Computed values

beryllium tungstate (P-1) | HSE06 | formation energy from the elements -2.30 eV per atom